Simulation summary

Within RPBE, Th-doped Σ9 (114)[1-10] symmetric tilt grain boundary of fcc Ir (one solute atom per 1.25 nm²) (remark: the same calculation in r2SCAN missed its lab check) is found to have a segregation energy at the preferred site with respect to the substitutional position in bulk Ir (negative = exothermic) of -3.24 eV.